First-principles data

otherwise clean Ge(001)-2×1, reaction Ga(C2H5)2* → GaC2H5* + H* + C2H4(g) (β-hydride elimination; the group's β H atom goes to a surface Ge atom that is three or more bonds from its site) at the two atoms of one dimer (Ge-Ga(C2H5)2 and Ge-H), 2.56 nm² cell by r2SCAN+rVV10 (remark: the surface rearranged as it relaxed) => R(H-Ge) in the transition-state geometry, new bond 1.63 Å, d(C–H) at the TS (bond cleaved) 1.62 Å, transition-state interatomic distance of the Ga–C bond broken in the reaction, smaller of two values 2.30 Å, TS bond length of the longer of the two Ga–C bonds that are cleaved 3.30 Å, lower-bound estimate of the transition structure's imaginary frequency 560 cm^-1